{"formula": "trigonal Al₅Ag₄Ni", "sg": "P3m1", "case": "-3% biaxial strain parallel to (0001)", "xc": "PET-OMat-S (machine-learned potential)", "volume [Å³ per atom]": 16}
{"formula": "Nb12InAl3", "sg": "Pmmm", "case": "-0.75% uniaxial strain along [010]", "xc": "PBEsol", "density of states within about 0.4 eV of the Fermi level [states/eV per atom]": 1.208, "energy relative to the unstrained cell [meV/atom]": 0.756, "uniaxial stress, positive in tension [GPa]": -1.393}